fluor-topaz (Al2SiO4F2): theory against experiment

### Static dielectric constant
| source | value | notes |
|---|---|---|
| lab | 6.42 | topaz, 298 K, at 100 kHz, mineral sample before irradiation |
| lab | 6.56 | topaz, slowly varying field |
| r²SCAN | 6.51 | calculated |

### Longitudinal speed of sound
| source | value | notes |
|---|---|---|
| lab | 8.9 km/s | topaz, mean value for mineral |
| r²SCAN | 9.47 km/s | calculated |

### Young's modulus
| source | value | notes |
|---|---|---|
| lab | 300 GPa | topaz |
| HSE06 | 278 GPa | calculated |
| r²SCAN | 282 GPa | calculated |